Simulation summary

Crystal  Space group  System  Functional  Remark  Result
Pt2AuZn  Pmm2  constrained to the Pt2CuZn lattice  rSCAN  -  DOS within ~0.2 eV of EF 0.360 states/eV per atom; mean magnitude of the group velocity on the Fermi surface 7.209 10⁵ m/s
dhcp palladium  -  -  LDA  doubtful  DOS within ~0.2 eV of EF 2.079 states/eV per atom
HfPtRhIn  F-43m  -  HISS  -  DOS within ~0.2 eV of EF 0.411 states/eV per atom; mean magnitude of the group velocity on the Fermi surface 7.014 10⁵ m/s
MgLu3O  Pm-3m  +2% (111) biaxial strain  LDA  -  DOS within ~0.2 eV of EF 0.587 states/eV per atom
Mg2Rh3In  Cmmm  -1.5% uniaxial deformation along [100]  r2SCAN  -  DOS within ~0.2 eV of EF 0.371 states/eV per atom; ΔE vs. the undeformed cell 2.127 meV atom⁻¹; uniaxial stress (tension positive) -2.982 GPa
Hf2LiGa  Fm-3m  on the lattice of Hf2CuGa  r2SCAN  -  DOS within ~0.2 eV of EF 0.464 states/eV per atom; mean magnitude of the group velocity on the Fermi surface 3.612 10⁵ m/s; direction-averaged ωp 3.531 eV; product of resistivity and electron mean free path, averaged over directions 18.03 10⁻¹⁶ Ω m²
Nb2Ta  C2/m  -  MS1  -  DOS within ~0.2 eV of EF 1.411 states/eV per atom; mean magnitude of the group velocity on the Fermi surface 4.776 10⁵ m/s
Sr2Fe2OS2Cl2  I4/mmm  -1% uniaxial deformation along [001]  v2-sregTM  -  DOS within ~0.2 eV of EF 0.513 states/eV per atom; spin polarisation near the Fermi level -25.29 %; maximum atom-resolved spin moment 3.481 Bohr magnetons
Pt2CuGa  Cmmm  -  optPBE-vdW  -  DOS within ~0.2 eV of EF 0.307 states/eV per atom; mean magnitude of the group velocity on the Fermi surface 7.594 10⁵ m/s; direction-averaged ωp 5.907 eV; product of resistivity and electron mean free path, averaged over directions 11.30 10⁻¹⁶ Ω m²
Bi2Te3-type indium(III) telluride  R-3m  -2.4% uniaxial deformation along [0001]  LDA  -  DOS within ~0.2 eV of EF 0.300 states/eV per atom
ZrNb2Mo3  P4/mmm  constrained to the TiNb2Mo3 lattice  OFR2  -  DOS within ~0.2 eV of EF 0.943 states/eV per atom
AlGe  P-1  -  LDA  -  DOS within ~0.2 eV of EF 0.044 states/eV per atom